DFT results

HSE06 run on Li₂SnO₃ (lithium stannate) (Cmmm) finished: ΔH_f = -1.9 eV/atom